Computed values

A Ni-on-Ti substitution (Ni(Ti)) in anatase (TiO2) (N↑ − N↓ equivalent to 1 μB at q = +1 and 0 μB at q = 0) was studied in DFT (r2SCAN) (remark: the same atoms are lower as another defect; the host also self-traps holes; from an extrapolated curve; such barriers missed their lab check, and real ones can be far lower), where its classical thermal barrier for hole capture from the 1D configuration-coordinate model, starting charge state 0 equals 0.16 eV and its hole capture barrier from Marcus theory (initial charge state 0) equals 0.18 eV.